[DFT-LDA] InNiSb (F-43m): atomic volume = 19.4 Å³ per atom
[SOGGA] CsGdO2 (P63/mmc): atomic volume = 18.4 Å³ per atom
[mBEEF] Au₃Li₇ (C2/m) (remark: doubtful: it includes the strain energy of another functional's geometry): enthalpy of formation = -0.52 eV/atom
[SOGGA] BaPb₄S₅ (Immm) (remark: doubtful): hole conductivity effective mass (directional harmonic mean) = 0.259 m_e
[HSE06+D3(BJ)] CH₃SiNO (Pnma), under 2 GPa: atomic volume = 10.7 Å³ per atom
[r²SCAN] Pt₃Ni₂CuAl₆ (Cmmm), -1.5% (001) biaxial strain: distance from Ni to its farthest first-shell neighbor = 3.263 Å, out-of-plane strain normal to (001) = 2.791 %
[HSE06+D3(BJ)] C₆H₈Cl₆Cu₂N₄ (P1̄) (remark: not the ground state): net magnetic moment μ = 0.08 μ_B/atom
[GGA-PBEsol] AgAu₂Sb (P4/mmm), in the unit cell of InAu₂Sb (remark: doubtful): density of states N(E) averaged over approximately E_F ± 0.2 eV = 0.366 states/eV per atom, Fermi-surface average of v_F = 10.26 10⁵ m/s